B8 Ba4 Br3 Ga2 Na1 O18 (P42nm)
functional: r2SCAN meta-GGA
volume: 14.4 Å³ per atom

F3 Ge4 Li11 Ni5 O17 (P-1)
functional: r2SCAN meta-GGA
B0: 138 GPa

Cu1 O6 Re2 (Immm)
functional: r2SCAN, from the optical spectrum
free-carrier plasma energy: 4.10 eV

In1 Ir2 Pt1 Sn2 (Amm2), spin-orbit: if heavy
functional: the bands' velocities (r2SCAN, with PBEsol's spin-orbit correction)
Drude plasma frequency from r2SCAN, SOC-corrected where applicable: 5.34 eV

Al1 Li2 Mg12 O16 Sc1 (Pmmm)
functional: r2SCAN+rVV10
E_f: -3.04 eV/atom

Ca2WRe2O12 (C2/c)
functional: r2SCAN meta-GGA
E_f: -2.39 eV/atom

Br3 O1 Ta1 (P42/mnm)
functional: the Bethe-Salpeter equation for an X-ray absorption spectrum (on r2SCAN's bands)
BSE absorption cross-section at the first O K-edge peak: 3.16 Mb

Ba4 N4 Zr1 (P-1)
functional: r2SCAN meta-GGA
G: 20 GPa
Young modulus: 54 GPa

MgZn4S5 (I-4)
functional: r2SCAN+rVV10
magnetization M: 0.00 μ_B/atom

Cd2 Se8 Si3 (P-4)
functional: r2SCAN meta-GGA
density: 4.44 g/cm^3
energy relative to competing phases: 27 meV/atom
cohesive energy: 3.37 eV/atom

Ir1 Li4 (I4/m)
functional: DFT (PBEsol)
E_f: 0.06 eV/atom

BiSb3Te6 (R-3m)
functional: Meep, on r2SCAN+rVV10 with the gap of HSE06
wire-grid polarizer extinction ratio at 193 nm: 10.1 dB
wire-grid polarizer transmittance at 193 nm: 23 %

Ba3 O9 Y4 (R3)
functional: r2SCAN meta-GGA
magnetization M: 0.00 μ_B/atom

B1 Mg2 Rh2 (Cmce)
functional: phonons alone in r2SCAN, at 300 K
electronic mean free path ℓ at T = 300 K calculated with r²SCAN: 28.3 nm

Cd1 Ga4 N4 O1 (R3m)
functional: r2SCAN meta-GGA
E_f: -0.73 eV/atom

Ho4 Sb3 (I-43d)
functional: anisotropic Eliashberg theory in r2SCAN
anisotropic Eliashberg Tc (r2SCAN): 1.6 K

Zr7NbW (R3)
functional: r2SCAN meta-GGA
B0: 98 GPa

Al1 As3 Cd1 Si1 (Cc)
functional: r2SCAN meta-GGA
B0: 70 GPa

Ru1 Tc1 Y1(110) surface (Cmcm)
functional: r2SCAN meta-GGA
surface energy γ: 1.78 J m⁻²

tetragonal Mn2B
functional: r2SCAN meta-GGA
site magnetic moment (max.): 2.62 Bohr magnetons
saturation magnetization: 0.03 T
absolute spin polarisation at the Fermi level: 39 %
magnetic energy difference ΔE = E_other − EFM (lowest-energy other order): -277 meV per magnetic atom

In1 Li1 Pd1 Ti1 (F-43m), temperature: 300
functional: Boltzmann equation in r2SCAN
average κL at 300 K (BTE, r2SCAN): 8.54 W m-1 K-1
lattice thermal conductivity along the least conductive direction at 300 K (BTE, r2SCAN): 8.54 W m-1 K-1
anisotropy factor κ_lat(max)/κ_lat(min) at T = 300 K from the BTE with the r2SCAN meta-GGA: 1.00
mean fractional phonon linewidth at T = 300 K from r²SCAN Boltzmann transport calculations: 0.80 %
relative coherence contribution to the lattice thermal conductivity at 300 K (BTE, r2SCAN): 2.23 %

TlCu2SbS4 (C2221)
functional: HSE06 hybrid DFT
calculated energy gap: 1.16 eV

Au4 Ba3 Ga4 (Immm)
functional: r2SCAN meta-GGA
magnetization M: 0.00 μ_B/atom

Co1 Fe4 Ni1 (P4/mmm)
functional: r2SCAN meta-GGA
E_f: -0.09 eV/atom

Cu1 Sb1 Te2 (P63mc)
functional: r2SCAN meta-GGA
E_f: -0.07 eV/atom

Cs1 Ge1 Pt2 Sn1 (I4mm)
functional: PBEsol, from the Fermi surface
mean plasma frequency: 3.29 eV

rock salt PaAs
functional: r2SCAN meta-GGA
density: 10.53 g/cm^3
cohesive energy: 5.77 eV/atom
DOS at the Fermi level: 0.81 per eV per atom

Zn4H2SCl4 (Cmc21), temperature: 300
functional: Boltzmann equation in the hybrid HSE06
HSE06 lattice thermal conductivity κ_lat at 300 K, averaged over x, y and z: 0.72 W m-1 K-1
lattice thermal conductivity along the least conductive direction at 300 K (BTE, HSE06): 0.67 W m-1 K-1
anisotropy factor κ_lat(max)/κ_lat(min) at T = 300 K from the BTE with the HSE06 hybrid functional: 1.13
HSE06 mean relative line width of the phonon modes at 300 K from the Peierls-Boltzmann equation: 4.55 %
relative coherence contribution to the lattice thermal conductivity at 300 K (BTE, HSE06): 21.65 %

Co3 Ga4 Ru1 (Im-3m)
functional: DFT (PBEsol)
volume: 12.0 Å³ per atom

C2 Cr3 Os7 (P-6m2)
functional: r2SCAN meta-GGA
site magnetic moment (max.): 0.82 Bohr magnetons
saturation magnetization: 0.00 T
absolute spin polarisation at the Fermi level: 0.00 %
magnetic energy difference ΔE = E_other − EFM (lowest-energy other order): -7 meV per magnetic atom

Cu2TiO4 (I41/a)
functional: r2SCAN+U
density: 6.04 g/cm^3
energy relative to competing phases: 145 meV/atom

chalcopyrite ZnGeAs2 (I-42d)
functional: r2SCAN meta-GGA
density: 5.30 g/cm^3
energy relative to competing phases: -61 meV/atom
cohesive energy: 3.00 eV/atom
lab value: density 5.32 g/cm³ (chalcopyrite)